Crystal  Space group  System  Theory  Remark  Result
tetragonal KBe4As3  P4/mmm  -  HSE  -  calculated lowest direct bandgap 1.529 eV
rhombohedral Cr4TiC5  R-3m  -  PET-OMat-S (machine-learned potential)  -  bulk modulus 267 GPa
monoclinic Cs2CaMn2Te4  C2/m  -  r²SCAN  not the ground state; doubtful  hole effective mass (harmonic mean over directions) 0.524 m₀
tetragonal Ti5Se4  I4/m  under 7.5 GPa  HSE12  -  calculated E_gap 0.00 eV
TiPtTe4  P2/m  at 6 GPa  LDA  -  DOS within ~0.2 eV of E_F 0.636 states/eV per atom
tetragonal SrMgCoGa2  P4/mmm  magnetic ordering: ferromagnetic  GGA-PBEsol  -  enthalpy of formation -0.28 eV atom⁻¹
cubic ThRhAs  F-43m  at the lattice parameters of ThRhSb  MACE-MPA-0 (machine-learned potential)  -  bulk modulus 53 GPa
orthorhombic C4H3F2N  Pbca  -  rVV10  -  electron effective mass m* 0.66 m₀
tetragonal ordered Hf0.2Ti0.8N  I4/mmm  uniaxially strained by +0.75% along [110]  r²SCAN  -  mean transverse normal strain -0.139 %
orthorhombic Ce2Ag2O2TeS  Imma  -  r²SCAN  -  enthalpy of formation -2.09 eV atom⁻¹
Ag2ZrSSe2  Cmc21  -  PET-OMAD-S (machine-learned potential)  -  bulk modulus 36 GPa
Na2ZrSO6  R-3  -  GGA-PBEsol  -  enthalpy of formation -1.99 eV atom⁻¹
orthorhombic WSiO4  Pmmm  Pmm2-ordered, unlike-pair fraction 50%  r²SCAN  -  DOS within ~0.4 eV of E_F 0.303 states/eV per atom
monoclinic BeCd2SSe2  Cm  -  HSE  -  speed of sound (shear waves, polycrystal) 2.233 km s⁻¹; Debye temperature from elastic constants 260.7 K
Hf2VRu  P4/mmm  on the lattice of Hf2TaRu  r²SCAN  -  bulk modulus 124 GPa
C6HBr2N3O6  C2  -  HSE06+D3(BJ)  -  lowest ω_opt(Γ) (< 0 if imaginary) 42.34 1/cm